Calculated properties

CuFeO2 (copper(I) ferrite) (#194), spins up-down-up-down; r2SCAN (remark: doubtful: it relaxed to a cell whose proportions differ from the given one's by over 8%); largest on-site spin moment 4.061 μB; relative energy ΔE (FM start = 0) -13.08 meV per Fe atom; vs expt.: CuFeO2 (delafosite, R-3m): ordered moment 4.4 μB (for Fe)
Cu4 Pt3 (#160); WC; average DOS within approximately ±0.2 eV of the Fermi level 0.509 states/eV per atom